DFT results

compound, space group, system, theory, remark, result
LaAgOSe, P4/nmm, "(100) facet, 4.1 Å film", HSE06, -, calculated smallest direct gap 2.028 eV
Pd5CdP, P4/mmm, "point defect Pd_{Cd}^{×}, 28-atom cell, from the pure elements", r²SCAN, -, defect formation energy 1.39 eV
Mg2PbSe2Te, Cmc21, -, HSE06, -, calculated band gap 2.32 eV
tantalum(IV) selenide, C2/m, -, r²SCAN+D3(BJ), -, energy of formation -0.92 eV per atom
Al2SSe2, Imm2, "(010) facet, 11.3 Å film", PBEsol, -, ionization potential 6.20 eV
ZnSnAsSb, I212121, "point defect Al_{Sn}, 1 in 8", HSE06, -, calculated widest gap near the Fermi level 0.342 eV; calculated gap between filled and empty levels 0.000 eV
IrGe2, Fm-3m, "(110) facet, 8.4 Å film", r²SCAN, -, work function 4.80 eV
Co5IrCu2Al6, Pm, -, r²SCAN, doubtful, energy of formation -0.10 eV per atom
Ir4Co5, I4/mmm, "(110) facet, 11.0 Å film", optPBE-vdW, -, density of states within about 0.2 eV of the Fermi level 1.631 states/eV per atom; spin polarisation near the Fermi level -29.33 %; largest spin moment on one atom 1.634 μB
Pb2SSe, I41/amd, "(110) facet, 4.2 Å film", HISS+SOC, -, electron affinity 3.36 eV
In2Al2P3As, Fmm2, "Te substituting for As, 1 in 4", r²SCAN, -, lattice constant a 8.093 Å; lattice constant b 8.156 Å; lattice constant c 11.61 Å; mean distance from the doped site to its 4 nearest neighbours 2.785 Å; change in volume per atom 1.658 %
V3Rh5, Amm2, -, optB86b-vdW, -, density of states within about 0.4 eV of the Fermi level 1.034 states/eV per atom